First-principles data

Within HSE06 hybrid DFT, Li on Mg's site in MgZnTe2 (space group I-42d) is found to have a transition level above valence band (+1/0) of 0.09 eV, a transition level below conduction band (+1/0) of 2.70 eV, a transition level above valence band (0/-1) of 0.11 eV and a transition level below conduction band (0/-1) of 2.68 eV.
A neutral Ca vacancy defect in Ca2 Mg1 Zn5 (space group Cmcm, No. 63) (site 4a at 0 0 0, Ca-rich) was studied in r2SCAN meta-GGA, where its formation energy equals 1.27 eV.
A chemically disordered alloy of Fe0.5V0.5Pd3 (space group Pm-3m, No. 221) was studied in r2SCAN meta-GGA, where its mean nearest neighbour distances (Fe–Pd) equals 2.74 Å and its mean nearest neighbour distances (V–Pd) equals 2.73 Å.
Within r2SCAN meta-GGA, the Ca3 Mn1 N3 (0 1 0) surface (space group Cmcm, No. 63) (Ca-terminated, with 2 Ca beneath) (remark: The ionisation energy lies outside the usual range, so it may be wrong) is found to have an outer atoms move out from slab middle (Ca) of 0.12 Å.
Ag1 Bi1 P2 Se6 (space group R-3, No. 148) was studied in r2SCAN+rVV10 with HSE06 band edges, where its p type limit above valence band equals -0.06 eV.
Within r2SCAN meta-GGA, the Al2 Ca1 Zn2 (0 0 1) surface (space group I4/mmm, No. 139) (Zn-terminated, with 2 Al beneath) is found to have a work function of 3.90 eV.
Within r2SCAN with HSE06 band edges, H at an interstitial site in Hf3 O12 Sn1 Sr4 (space group P-1, No. 2) is found to have a transition level above valence band (+1/-1) of 4.16 eV and a transition level below conduction band (+1/-1) of 1.76 eV.
Within r2SCAN meta-GGA, the As4 Ga2 Mg1 Si1 (1 1 0) surface (space group I-42m, No. 121) (As-terminated, with 2 Ga beneath, from the bulk band edges) is found to have an electron affinity of 4.25 eV.
H at an interstitial site in Mg1 S2 Zn1 (space group P-4m2, No. 115) (in the growth that favours it most) was studied in r2SCAN with HSE06 band edges, where its formation energy with Fermi level at valence band top (charge +1) equals -0.11 eV and its formation energy with Fermi level at valence band top (charge -1) equals 4.57 eV.
Within r2SCAN+rVV10, the Al2 As1 Sb1 (0 0 1) surface (space group P-4m2, No. 115) (terminated by half a layer of Al, with Sb beneath, from the bulk band edges) is found to have an electron affinity of 4.22 eV.
Within r2SCAN+rVV10, the (100) surface of CdZn4Te4Se (space group Imm2) (ending in CdZn4Te4Se over CdZn4Te4Se) is found to have a tensile surface stress averaged over directions of 0.3 N/m.
Within HSE06 hybrid DFT, Mg at the Sc position in Ga7 N8 Sc1 (space group Cm, No. 8) (remark: further charges may be stable) is found to have an emission width at 300 K (electron capture at charge 0) of 0.46 eV.
the Ag1 Se2 Y1 (0 1 0) surface (space group P2_12_12_1, No. 19) (Se-terminated, with Se and YAg beneath, from the bulk band edges) was studied in r2SCAN meta-GGA, where its ionization energy equals 5.98 eV.
the Ba1 Cu1 F4 (0 1 0) surface (space group Cmc2_1, No. 36) (F-terminated, with F and Ba beneath) was studied in r2SCAN meta-GGA, where its moment within spheres of topmost atoms (Cu) equals 0.73 μB.
A self-trapped hole in Ag3NbS4 (space group P-43m) was studied in r2SCAN+rVV10 (remark: no self-trapped carrier was found), where its trapping energy equals 0.00 eV.
The (001) surface of Ba2ErCl7 (space group P21/c) (ending in Cl over Ba, Cl and Cl) was studied in r2SCAN+rVV10, where its surface energy equals 0.44 J/m2.
C on O's site next to Ge on Zr's site in monoclinic ZrO2 (space group P21/c) was studied in r2SCAN meta-GGA, where its metastable transition level above valence band (+5/+4) equals -0.21 eV, its metastable transition level above valence band (+4/+3) equals 1.94 eV, its metastable transition level above valence band (+3/+2) equals 1.58 eV, its metastable transition level above valence band (+2/+1) equals 2.73 eV, its metastable transition level above valence band (+1/0) equals 2.51 eV and its metastable transition level above valence band (0/-1) equals 2.51 eV.
A dilute Cu solute in Sc6In2O (space group Fm-3m) was studied in r2SCAN meta-GGA (remark: it replaces In; with a chemical potential of -1.53 eV for the replaced atom), where its heat of solution from its element equals 0.04 eV.
the Fe3 Sc2 Si1 (0001) surface (space group P6_3/mmc, No. 194) (terminated by half a layer of Si, with Sc beneath) was studied in r2SCAN meta-GGA, where its outer atoms move out from slab middle (Si) equals -0.15 Å.
Ba at the Cs position in Cs1 Hg1 Li1 Te2 (space group I-4m2, No. 119) was studied in r2SCAN+rVV10 with HSE06 band edges, where its transition level above valence band (+1/0) equals 1.49 eV and its transition level below conduction band (+1/0) equals 0.01 eV.
the Ba3 O6 Ru1 (0 0 1) surface (space group C2/m, No. 12) (terminated by half a layer of O, with Ba beneath) was studied in r2SCAN meta-GGA, where its mean surface energy equals 0.67 J/m² and its mean tensile surface stress averaged over directions equals 0.8 N/m.
Within r2SCAN+rVV10, a (1 0 -2)-oriented surface of LaAs2 (lanthanum diarsenide) (space group P2_1/c, No. 14) (As-terminated, with LaAs beneath) is found to have a tensile surface stress averaged over directions of 1.3 N/m.
Within r2SCAN+rVV10, a (1 0 0)-oriented surface of Sb (elemental antimony) (space group Pm-3m, No. 221) (Sb-terminated, with Sb beneath) is found to have a surface energy of 0.50 J/m2.
Within r2SCAN meta-GGA, the D03 Ta3W (1 1 1) surface (space group Fm-3m, No. 225) (Ta-terminated, with W beneath) is found to have a work function of 3.83 eV.
Within r2SCAN meta-GGA, a neutral Zn vacancy defect in Ge1 N4 Sn1 Zn2 (space group I-4, No. 82) (site 2c at 0 0.5 0.25, Zn-rich) is found to have a formation energy of 5.16 eV.
Within DD-RSH-CAM, an As vacancy defect in As1 O1 Y1 Zn1 (space group P4/nmm, No. 129) (remark: further charges may be stable) is found to have a transition level above valence band (+1/-1) of 1.34 eV, a transition level below conduction band (+1/-1) of 0.51 eV, a transition level above valence band (-1/-2) of 1.57 eV, a transition level below conduction band (-1/-2) of 0.29 eV, a transition level above valence band (-2/-3) of 1.67 eV and a transition level below conduction band (-2/-3) of 0.19 eV.
The (111) surface of GdIn3 (space group Pm-3m) (ending in GdIn3 over GdIn3) was studied in r2SCAN meta-GGA, where its outer atoms move out from slab middle (Gd) equals -0.08 Å and its outer atoms move out from slab middle (In) equals 0.14 Å.
Within r2SCAN meta-GGA, the (001) surface of FePSe (space group P21/c) (ending in P over Se) is found to have a surface energy of 0.83 J/m2.
Within r2SCAN on a learned potential's paths, interstitial Ba (Ba_i) diffusion in Ba1 O6 W1 Zr1 (space group P-31c, No. 163) (ion charge: 2, path: the easiest that leads in all three directions) is found to have a migration barrier in all three directions of 3.53 eV.
the B4 Fe1 Mn3 (0 1 2) surface (space group Pm, No. 6) (terminated by 2 B, with 2 Mn beneath) was studied in r2SCAN meta-GGA, where its work function equals 4.85 eV.
V on Sr's site in BaSr4Au2O8 (space group I4/mmm) was studied in HSE06 hybrid DFT, where its transition level above valence band (+3/+2) equals 0.11 eV, its transition level below conduction band (+3/+2) equals 2.91 eV, its transition level above valence band (+2/+1) equals 0.83 eV, its transition level below conduction band (+2/+1) equals 2.19 eV, its transition level above valence band (+1/0) equals 1.32 eV and its transition level below conduction band (+1/0) equals 1.70 eV.
The (013) surface of TaRh2 (space group Pnma) (ending in TaRh2 over TaRh2) was studied in r2SCAN meta-GGA, where its tensile surface stress averaged over directions equals 2.8 N/m.